Q: What does r²SCAN+SOC give for CsFeBP3O11 in Pnma, #62?
A: The orbital magnetic moment of iron with spins along the b axis is 0.012 μB and the orbital contribution to the Fe magnetic moment with spins oriented along the c axis is 0.013 μB.

Task: estimate the r²SCAN+SOC result for YCo2Sb2 (yttrium cobalt antimonide) in P4/nmm, #129.
Answer: orbital contribution to the Y magnetic moment with spins oriented along the c axis -0.003 μB and yttrium orbital moment m_orb for S ∥ a -0.007 μB

Task: estimate the r²SCAN+SOC result for Cs2RuBr2Cl4 in I4/mmm, #139.
Answer: orbital contribution to the Ru magnetic moment with spins oriented along the c axis 0.140 μB, orbital contribution to the Br magnetic moment with spins oriented along the c axis 0.023 μB, orbital contribution to the Cl magnetic moment with spins oriented along the c axis 0.007 μB and chlorine orbital moment m_orb for S ∥ a 0.009 μB

Q: What does r²SCAN+SOC give for intermetallic Sc3MgFe in Pmma, #51?
A: The iron orbital moment m_orb for S ∥ a is 0.037 μB.